Na(110) on N-ended Ti3AlN(111) (antiperovskite structure) by r²SCAN+rVV10 -> work of separation 1.27 J m-2, effective work of adhesion min(W_sep, 2γ_metal) 0.526 J m-2, contact angle 0 deg, film–substrate separation 1.86 angstrom
AgMg(110) coating on baddeleyite-type HfO2(111) by r²SCAN+rVV10 (remark: this method failed a lab check: a work of adhesion's change between two substrates) -> work of separation 0.960 J m-2, effective work of adhesion min(W_sep, 2γ_metal) 0.965 J m-2, contact angle 96.6 deg
I4/mcm Ba3TiS5(001) with a P42/nmc ZrO2(001) overlayer by r²SCAN+rVV10 -> work of separation 1.20 J m-2, shortest interatomic distance across the interface 2.43 angstrom, interface dipole -0.414 eV
F-43m LiAlSi(110) on F-43m GaAs(110) by r²SCAN+rVV10 -> work of separation 1.89 J m-2, shortest interatomic distance across the interface 2.45 angstrom, interface dipole -0.601 eV
Aea2 Si2CN4(100) with a Fm-3m LaTe(100) overlayer by r²SCAN+rVV10 (remark: this method failed a lab check: work of separation) -> work of separation 1.38 J m-2
P63/mmc Mg(10-10) on Fm-3m MgO(100) by r²SCAN+rVV10 (remark: this method failed a lab check: work of separation) -> work of separation 0.459 J m-2
Fm-3m Li2S(110) with a P6/mmm Li3N(10-10) overlayer, lattice match 2 by r²SCAN+rVV10 -> work of separation 0.651 J m-2, shortest interatomic distance across the interface 2.00 angstrom, interface dipole -0.379 eV
I4/mmm Ca4As2O(101) with a P-3m1 HfTe2(0001) overlayer by r²SCAN+rVV10 (remark: this method failed a lab check: work of separation) -> work of separation 0.608 J m-2
R-3m Sr2NBr(10-14) with a P-3m1 HfS2(0001) overlayer by r²SCAN+rVV10 -> work of separation 0.543 J m-2, shortest interatomic distance across the interface 2.99 angstrom, interface dipole 2.05 eV
P21/c Pd7Se2(001) on Im-3m W(110) by r²SCAN+rVV10 -> work of separation 3.82 J m-2, shortest interatomic distance across the interface 2.55 angstrom, contact potential difference (CPD) -0.0206 eV
P63/mmc MoTe2(0001) with a R-3m RbErS2(0001) overlayer by r²SCAN+rVV10 -> work of separation 0.217 J m-2, shortest interatomic distance across the interface 3.67 angstrom, interface dipole -2.17 eV
I4/mmm In(101) on P63/mmc V2GaC(0001) by r²SCAN+rVV10 -> work of separation 2.85 J m-2, shortest interatomic distance across the interface 2.68 angstrom, contact potential difference (CPD) -0.936 eV
I4/mmm Tb2O2Te(101) with a F-43m ZnS(110) overlayer by r²SCAN+rVV10 -> work of separation 0.713 J m-2, shortest interatomic distance across the interface 2.00 angstrom, interface dipole 2.14 eV
P63/mmc Co(10-10) with a Pm-3m Pd3Sn(100) overlayer by r²SCAN+rVV10 -> work of separation 3.76 J m-2, shortest interatomic distance across the interface 2.33 angstrom, contact potential difference (CPD) 0.183 eV
Cmc21 Si2N2O(110) on Pnma YCrO3(110) by r²SCAN+rVV10 -> work of separation 2.54 J m-2, shortest interatomic distance across the interface 1.65 angstrom, interface dipole 2.99 eV
Pa-3 MgTe2(100) with a Fm-3m BaTe(100) overlayer by r²SCAN+rVV10 -> work of separation 0.461 J m-2, shortest interatomic distance across the interface 3.40 angstrom, interface dipole -1.08 eV
I4/mcm Fe2B(001) with an I4/mmm TaNi2(001) overlayer by r²SCAN+rVV10 -> work of separation 4.95 J m-2, shortest interatomic distance across the interface 1.93 angstrom, contact potential difference (CPD) -0.238 eV
Fm-3m Li2S(111) on F-43m InP(111)B, fit 2 by r²SCAN+rVV10 -> work of separation 0.765 J m-2, shortest interatomic distance across the interface 2.41 angstrom, interface dipole -0.784 eV
P-3m1 La2O3(01-11) with a Fm-3m CaF2(111) overlayer, lattice match 2 by r²SCAN+rVV10 -> work of separation 0.985 J m-2, shortest interatomic distance across the interface 2.28 angstrom, interface dipole 0.0329 eV
R-3m NaHF2(01-12) on P42/mnm SnO2(110), fit 3 by r²SCAN+rVV10 -> work of separation 1.15 J m-2, shortest interatomic distance across the interface 1.07 angstrom, interface dipole -1.05 eV
I4/m Nb5Se4(110) with a P-3m1 ZrTe2(0001) overlayer by r²SCAN+rVV10 -> work of separation 0.568 J m-2, shortest interatomic distance across the interface 3.08 angstrom, contact potential difference (CPD) 1.25 eV
Pm-3m YMg(100) on Pnnm RuP2(101) by r²SCAN+rVV10 (remark: this method failed a lab check: work of separation) -> work of separation 3.51 J m-2
P21/c Ag2SiS3(001) with a P-4m2 AlInP2(100) [zincblende (110)] overlayer by r²SCAN+rVV10 -> work of separation 0.599 J m-2, shortest interatomic distance across the interface 2.37 angstrom, interface dipole 0.227 eV
Fm-3m TiC(100) on Im-3m W(100), fit 2 by r²SCAN+rVV10 -> work of separation 6.20 J m-2, shortest interatomic distance across the interface 2.03 angstrom, contact potential difference (CPD) 0.393 eV
P63/mcm Hf5Si3(0001) with a P6/mmm TaB2(0001) overlayer by r²SCAN+rVV10 -> work of separation 4.83 J m-2, shortest interatomic distance across the interface 2.65 angstrom, contact potential difference (CPD) 0.736 eV
P63/mmc PtSb(10-10) with a P63/mmc Hf3Al3C5(0001) overlayer, lattice match 2 by r²SCAN+rVV10 -> work of separation 2.03 J m-2, shortest interatomic distance across the interface 2.28 angstrom, contact potential difference (CPD) -1.68 eV
P6/mmm YSi2(10-10) with an I4/mcm Mo2B(211) overlayer by r²SCAN+rVV10 -> work of separation 3.60 J m-2, shortest interatomic distance across the interface 2.09 angstrom, contact potential difference (CPD) 0.242 eV
P42/mnm RuO2(110) on Pm-3m ScAl3(100) by r²SCAN+rVV10 -> work of separation 4.36 J m-2, shortest interatomic distance across the interface 1.80 angstrom, contact potential difference (CPD) 1.77 eV
I-42m V3S(101) with a Pmmn TaNi3(100) overlayer by r²SCAN+rVV10 -> work of separation 4.18 J m-2, shortest interatomic distance across the interface 2.22 angstrom, contact potential difference (CPD) 0.656 eV
Im-3m W(100) with a Pm-3n Nb3Ge(100) overlayer by r²SCAN+rVV10 -> work of separation 5.99 J m-2, shortest interatomic distance across the interface 2.63 angstrom, contact potential difference (CPD) -0.709 eV
Fd-3m YRh2(111) with a P6/mmm CoSn(0001) overlayer by r²SCAN+rVV10 -> work of separation 3.73 J m-2, shortest interatomic distance across the interface 2.47 angstrom, contact potential difference (CPD) 1.37 eV
Pnma SrZnO2(001) with an Imma Ca3GeO(110) overlayer, lattice match 2 by r²SCAN+rVV10 -> work of separation 2.17 J m-2, shortest interatomic distance across the interface 2.01 angstrom, interface dipole 0.863 eV